Calculated properties

HSE03 gives monoclinic AuPd (C2/m) (remark: doubtful: the average over energy may be far from the value at the Fermi level itself, and can even change the other way) an average DOS within approximately ±0.4 eV of the Fermi level of 0.562 states/eV per atom.
GGA-PBEsol predicts that monoclinic Pb4Au2Sr3 (C2/m) has an average DOS within approximately ±0.4 eV of the Fermi level of 0.411 states/eV per atom, a G_Hill of 18.15 GPa, a Young's modulus (Voigt–Reuss–Hill average) of 47.55 GPa, a highest zone-center phonon frequency of the computed cell of 126.7 cm⁻¹, a Voigt-Reuss-Hill Poisson ratio ν_VRH of 0.310 and a longitudinal sound velocity vl (polycrystalline) of 2.667 km s⁻¹.
HSE predicts that Ti substituting for V in VNi2Si3 (P-4m2) (1 in 4) has an average DOS within approximately ±0.4 eV of the Fermi level of 0.374 states/eV per atom.
r²SCAN predicts that Al substituting for Ga in ZrNbGa (I4/mmm) (1 in 10) has an average DOS within approximately ±0.4 eV of the Fermi level of 0.753 states/eV per atom.